compound, symmetry, functional, net spin moment [μB per atom]
CsF7HI, P-1, r2SCAN, 0.0
C2FK3Pd, P4/mmm, r2SCAN+rVV10, 0.0
B2BaSe4, Cccm, r2SCAN, 0.0
CdS3Sb, P-1, r2SCAN+rVV10, 0.0